DFT results

RPBE//rev-vdW-DF2 run on decomposition of surface-bound SiBr2 to surface-bound SiBr and Br on Si-terminated ZrSi2(021) (c < a < b) finished: activation barrier relative to the adsorbed reactant = 0.21 eV, TS energy vs. gas-phase reactant = -1.44 eV
r2SCAN+rVV10 run on vitreous CaMgSi2O6, reaction Si-O + NH3 → Si-NH2 + H-O of one molecule with one Si-O bond, at one 1.62 Å bond picked for a low transition state, with the attacked Si bonded to 4 O, and the leaving O to 1 Si, 2 Mg and 1 Ca at angles of 77°, 96° and 147° to the bond, with the molecule beside it, before it reacts (remark: a learned potential made the glass; other bonds change too) finished: partial charge of the attacked silicon from Bader analysis = 3.19 e, q_Bader(leaving O) = -1.62 e, AIM charge on the nitrogen atom from the reactant molecule = -1.38 e, Bader charge on the transferred H atom = 0.52 e
r2SCAN ΔSCF on r2SCAN+rVV10 geometries run on uncovered (111) face of copper, O atom (bonded to C and Sn) of intact adsorbed Sn(OMe)4, adsorbed at a surface density of 1.14 × 10¹⁴ per cm² (remark: not checked against measurements; partly dissociated, with a bond stretched by over 18%) finished: initial-state part of the O 1s shift (relative to O bonded to C and Sn in gaseous Sn(OMe)4, after adding the adsorbate-free surface's work function) = 0.21 eV
HSE06 hybrid DFT run on monoclinic Ga2O3, substitutional Be on the Ga site paired with substitutional Ca on the Ga site, charge -1, spin 1/2, on the Ga site with 4 O at a mean 1.84 Å and the Ga site with 6 O at a mean 2.00 Å, about C1 symmetry, nucleus: O with 1 Be at 1.73 Å, 1 Ga at 2.06 Å and 1 Ca at 2.33 Å, with the most spin finished: ¹⁷O isotropic hyperfine coupling constant = -47.7 MHz, uniaxial hyperfine constant b of the oxygen-17 nucleus (A∥ = a + 2b) = -126 MHz, eQV_zz/h at the ¹⁷O nucleus = -14.4 MHz, quadrupolar asymmetry parameter ηQ = 0.51, Voronoi spin population of the atom = 0.856 electrons, site-projected net spin of s character (PAW sphere) = 0.012 electrons